[SevenNet-0 (machine-learned potential)] Co2Pt2Ni5 [C2/m, No. 12]: B_0 = 248 GPa
[PBEsol] HfZr4N [P-1] (remark: doubtful: it relaxed to a cell whose proportions differ from the given one's by over 8%): B_0 = 123 GPa
[PBEsol] Ni8CuAu [C2/m, No. 12] (remark: doubtful: it relaxed to a cell whose proportions differ from the given one's by over 8%): B_0 = 214 GPa
[PET-OMAD-S (machine-learned potential)] Al2B4AsP3Sb2 [Cm, No. 8]: B_0 = 101 GPa
[PET-OMat-S (machine-learned potential)] Ba4La4SbAs3 [Amm2]: B_0 = 30 GPa
[PBEsol] RuCo6 [R-3m]: B_0 = 247 GPa
[PET-OMat-S (machine-learned potential)] Pb4SnS5 [I4/m, No. 87]: B_0 = 52 GPa
[MACE-MPA-0+D3(BJ) (machine-learned potential)] Al3PAs2 [Imm2, No. 44]: B_0 = 94 GPa
[PET-OMAD-S (machine-learned potential)] AlNb2C [Cm]: B_0 = 162 GPa; vs observed: AlNb2C (P63/mmc): bulk modulus 165 GPa (sound velocities)
[PBEsol] TiRuPtSn [Imm2, No. 44]: B_0 = 213 GPa
[MACE-MPA-0 (machine-learned potential)] GaAl3AsSb3 [P3m1]: B_0 = 53 GPa
[PET-MAD-S 1.6 (machine-learned potential)] Sn3Ge3Si [Cm, No. 8]: B_0 = 53 GPa
[PBEsol+D3(BJ)] CaSnS2 [P4/mmm]: B_0 = 67 GPa
[MACE-MPA-0+D3(BJ) (machine-learned potential)] Ca2AlGaO5 [P1, No. 1]: B_0 = 141 GPa
[MACE-MPA-0 (machine-learned potential)] Ba3Ru2O7 [I4/mmm, No. 139]: B_0 = 112 GPa
[PET-MAD-S 1.6+D3(BJ) (machine-learned potential)] Sb4STe5 [C2/m, No. 12]: B_0 = 31 GPa
[SevenNet-0 (machine-learned potential)] Y4HfTiIr2Si4 [I-42m, No. 121]: B_0 = 108 GPa
[PBEsol] YLuH2O2S2 [Pm, No. 6]: B_0 = 77 GPa
[PBEsol] Sc3RhGa2 [P4/mmm, No. 123]: B_0 = 103 GPa
[SevenNet-l3i5 (machine-learned potential)] Sc3MgO [Pm-3m]: B_0 = 101 GPa
[PBEsol] Ti2NbCN2 [I4/mmm, No. 139]: B_0 = 304 GPa
[r2SCAN] Sc2RhPd [Immm]: B_0 = 135 GPa
[PBEsol] Ir5Rh4Co [P4/mmm, No. 123]: B_0 = 334 GPa
[MACE-MPA-0 (machine-learned potential)] BaPdAg2Ga4 [R-3m]: B_0 = 51 GPa
[SevenNet-l3i5+D3(BJ) (machine-learned potential)] In3AlAs2Sb2 [R3m, No. 160]: B_0 = 49 GPa
[PBEsol] Mn2AlSi [I4/mmm, No. 139]: B_0 = 176 GPa
[EAM (force field)] Fe2Pt4Pd3 [C2/m, No. 12]: B_0 = 259 GPa
[PET-OMat-S+D3(BJ) (machine-learned potential)] Ba4Li3AgHf2S10 [P1, No. 1]: B_0 = 45 GPa
[PET-OMat-S (machine-learned potential)] ZrNbNiSi2 [C2/m, No. 12]: B_0 = 172 GPa
[MACE-MPA-0 (machine-learned potential)] SmNi4Sn2 [I4/mcm]: B_0 = 116 GPa
[r2SCAN] AlInV2O8 [C2/m, No. 12]: B_0 = 105 GPa
[PET-OMat-S (machine-learned potential)] Mn2FeAs [F-43m, No. 216]: B_0 = 187 GPa